DFT results

compound	space group	system	theory	remark	result
TiB2	P6/mmm	Cl trapped at a vacancy of Ti, Cl next to 6 B and 2 Ti, including the vacancy's formation, Cl taken from Cl2 gas, removed Ti referred to the pure element	r²SCAN	not checked against measurements	heat of solution without zero-point correction 10.46 eV; E_sol (with ZPE) 10.50 eV
amorphous GeSe2	-	one Ne atom, at one cell's lowest site, centred 3.64 Å from the nearest atom of the undisturbed glass, closest contact Ne to Se 3.65 Å	r2SCAN on r2SCAN+rVV10 geometries	not checked against measurements; a learned potential made the glass	dissolution energy (referenced to the free gas, negative if favorable) -0.05 eV
IrSi	Pnma	Ge on Si's site	RPBE on r2SCAN geometries	not checked against measurements	Ge impurity formation energy, referenced to bulk Ge and bulk Si 0.78 eV
borosilicate glass with four B to 15 Si (modelled as Si30B8O72)	-	one H2O molecule, at one cell's lowest site, centred 2.14 Å from the nearest atom of the undisturbed glass, closest contact O to B 1.79 Å	rev-vdW-DF2 on r2SCAN+rVV10 geometries	not checked against measurements; the glass is a bond-switching model	dissolution energy (referenced to the free gas, negative if favorable) -0.45 eV
WC	P-6m2	Ta on W's site	RPBE on r2SCAN geometries	not checked against measurements	Ta impurity formation energy, referenced to bulk Ta and bulk W -0.14 eV
ZrC	Fm-3m	tantalum substituting for zirconium (Ta_Zr)	r²SCAN	not checked against measurements	Ta impurity formation energy, referenced to bulk Ta and bulk Zr 0.23 eV
MoP	P-6m2	calcium substituting for molybdenum (Ca_Mo), element-rich limits at μi = μi(pure element) or where a vacancy formation energy reaches zero, other compounds neglected	PBEsol on r2SCAN geometries	not checked against measurements	defect formation energy of dissolved Ca, Mo-rich chemical potentials, bulk Ca reference 1.68 eV; defect formation energy of dissolved Ca, P-rich chemical potentials, bulk Ca reference 0.15 eV
Mo3Si	Pm-3n	chlorine trapped by the molybdenum vacancy, Cl with 6 Mo and 3 Si neighbors, incl. Mo vacancy formation, μ_Cl from HCl with H2 as product, μ_Mo from pure Mo	r2SCAN+rVV10 on rescaled r2SCAN geometries	not checked against measurements	heat of solution without zero-point correction 4.86 eV; solution energy with zero-point vibrational energy (ZPVE) evaluated at the r2SCAN level 4.86 eV
interstitial Pt in fluorinated silica glass (SiOF) containing 7% F	-	charge state 0, averaged over the lowest-energy site in each cell	r²SCAN	not checked against measurements; the glass is a bond-switching model	formation energy in the Pt-rich limit (bulk Pt reference) 3.64 eV; solution energy (atomic Pt reference) -2.03 eV
Pd2Si	P-62m	Nb on Si's site, the lowest of the inequivalent sites, rich limits set by the pure elements or spontaneous vacancies, ignoring other compounds	RPBE on r2SCAN geometries	not checked against measurements	defect formation energy of dissolved Nb, Pd-rich chemical potentials, bulk Nb reference -0.11 eV; defect formation energy of dissolved Nb, Si-rich chemical potentials, bulk Nb reference 1.88 eV
NbC	Fm-3m	germanium substituting for niobium (Ge_Nb)	r²SCAN	not checked against measurements	Ge impurity formation energy, referenced to bulk Ge and bulk Nb 4.79 eV
TiSi	Pnma	Mo on Si's site	r²SCAN	not checked against measurements	Mo impurity formation energy, referenced to bulk Mo and bulk Si 2.96 eV
TaC	Fm-3m	scandium substituting for tantalum (Sc_Ta), element-rich limits at μi = μi(pure element) or where a vacancy formation energy reaches zero, other compounds neglected	r²SCAN	not checked against measurements	defect formation energy of dissolved Sc, Ta-rich chemical potentials, bulk Sc reference -2.10 eV; defect formation energy of dissolved Sc, C-rich chemical potentials, bulk Sc reference -2.73 eV
IrO2	P4_2/mnm	phosphorus trapped by the oxygen vacancy, P adjacent to 3 Ir and 1 O, including the cost of creating the O vacancy, relative to gas-phase P2 and pure oxygen	r²SCAN	not checked against measurements	heat of solution without zero-point correction 1.75 eV; E_sol (with ZPE) 1.82 eV
single Rh impurity in phosphosilicate glass at 1 P : 8 Si	-	total charge +3, EF halfway between the band edges, sample mean over cells with the metal at each cell's lowest-energy site	HSE06 on r2SCAN geometries	not checked against measurements; the glass is a bond-switching model	solution energy (atomic Rh reference) 3.83 eV
amorphous In2O3	-	one H2 molecule, at one cell's lowest site, centred 2.63 Å from the nearest atom of the undisturbed glass, closest contact H to O 2.37 Å	r2SCAN on r2SCAN+rVV10 geometries	not checked against measurements; a learned potential made the glass; for the intact gas, which may also react with the glass	dissolution energy (referenced to the free gas, negative if favorable) 0.05 eV
MoSi2	I4/mmm	bismuth substituting for silicon (Bi_Si), element-rich limits at μi = μi(pure element) or where a vacancy formation energy reaches zero, other compounds neglected	optB86b-vdW on r2SCAN geometries	not checked against measurements; may not be converged with the cell's size	defect formation energy of dissolved Bi, Mo-rich chemical potentials, bulk Bi reference 3.09 eV; defect formation energy of dissolved Bi, Si-rich chemical potentials, bulk Bi reference 3.78 eV
NbAl3	I4/mmm	cobalt substituting for aluminum (Co_Al), most favorable crystallographically distinct site, rich conditions limited only by the pure elements or spontaneous vacancies, no other intermetallics or compounds included	optB86b-vdW on r2SCAN geometries	not checked against measurements	defect formation energy of dissolved Co, Nb-rich chemical potentials, bulk Co reference 0.57 eV; defect formation energy of dissolved Co, Al-rich chemical potentials, bulk Co reference 1.13 eV
Ni2Si	Pnma	bromine trapped by the nickel vacancy, most stable inequivalent Ni site, Br with 9 Ni and 1 Si neighbours, one Si atom relocated from its own site to the Ni sublattice, energy includes forming the vacancy, Br reservoir Br2(g), removed Ni relative to elemental Ni	RPBE on rescaled r2SCAN geometries	not checked against measurements	heat of solution without zero-point correction 5.67 eV; solution energy with zero-point vibrational energy (ZPVE) evaluated at the r2SCAN level 5.69 eV
interstitial Co in amorphous MgSiO3	-	total charge +1, EF halfway between the band edges, sample mean over cells with the metal at each cell's lowest-energy site	r2SCAN+rVV10 on r2SCAN geometries	not checked against measurements; a learned potential made the glass; the glass settled further in some cells	formation energy in the Co-rich limit (bulk Co reference) 1.26 eV; solution energy (atomic Co reference) -3.63 eV
HfB2	P6/mmm	chromium substituting for hafnium (Cr_Hf)	r²SCAN	not checked against measurements; may not be converged with the cell's size	Cr impurity formation energy, referenced to bulk Cr and bulk Hf 3.23 eV
Nb2N	P-31m	antimony substituting for nitrogen (Sb_N), lowest-energy inequivalent site	optB86b-vdW on r2SCAN geometries	not checked against measurements	solution energy of Sb relative to bulk Sb and N2 8.86 eV
Nb4N3	I4/mmm	silicon substituting for nitrogen (Si_N), most favorable crystallographically distinct site, rich conditions limited only by the pure elements or spontaneous vacancies, no other intermetallics or compounds included	optB86b-vdW on r2SCAN geometries	not checked against measurements	defect formation energy of dissolved Si, Nb-rich chemical potentials, bulk Si reference 2.75 eV; defect formation energy of dissolved Si, N-rich chemical potentials, bulk Si reference 5.43 eV
RuAl	Pm-3m	Y on Al's site, rich limits set by the pure elements or spontaneous vacancies, ignoring other compounds	RPBE on r2SCAN geometries	not checked against measurements	defect formation energy of dissolved Y, Ru-rich chemical potentials, bulk Y reference 0.58 eV; defect formation energy of dissolved Y, Al-rich chemical potentials, bulk Y reference 1.85 eV
extra Sn atom in hydrogenated amorphous silicon carbide (SiC:H) with 42% H	-	total charge +1, EF halfway between the band edges, sample mean over cells with the metal at each cell's lowest-energy site	HSE06 on r2SCAN geometries	not checked against measurements; the glass is a bond-switching model	solution energy (atomic Sn reference) 0.17 eV
ZrSi2	Cmcm	tantalum interstitial defect (Ta_i)	r²SCAN	not checked against measurements	Ta defect formation energy (reference: elemental bulk Ta) 2.61 eV
Ti2AlN	P63/mmc	interstitial Mn	r²SCAN	not checked against measurements	Mn defect formation energy (reference: elemental bulk Mn) 2.44 eV
interstitial K in amorphous HfO2	-	total charge +1, EF halfway between the band edges, sample mean over cells with the metal at each cell's lowest-energy site	r2SCAN+rVV10 on r2SCAN geometries	not checked against measurements; a learned potential made the glass; the glass settled further in some cells	formation energy in the K-rich limit (bulk K reference) -1.88 eV; solution energy (atomic K reference) -2.79 eV
Ta5N6	P63/mcm	Be on Ta's site, the lowest of the inequivalent sites	r²SCAN	not checked against measurements; the ideal crystal is unstable in this method	Be impurity formation energy, referenced to bulk Be and bulk Ta -0.12 eV
interstitial B in amorphous W36Si14N50	-	relaxation started from the biggest holes in the network, averaged over sites	PBEsol on r2SCAN geometries	not checked against measurements; a learned potential made the glass; the glass settled further at some sites	formation energy in the B-rich limit (bulk B reference) -0.70 eV
an extra Ti atom in amorphous SiOₓ with x = 1.5	-	charge 0, mean over cells' lowest sites	r²SCAN	not checked against measurements; the glass is a bond-switching model; the glass settled further in some cells	formation energy in the Ti-rich limit (bulk Ti reference) 1.70 eV; solution energy (atomic Ti reference) -2.95 eV
Ru2Al3	I4/mmm	interstitial S, most stable site, S next to 2 Al and 4 Ru, S taken from H2S with release of H2	r2SCAN+rVV10 on rescaled r2SCAN geometries	not checked against measurements	heat of solution without zero-point correction 2.32 eV; solution energy with zero-point vibrational energy (ZPVE) evaluated at the r2SCAN level 2.27 eV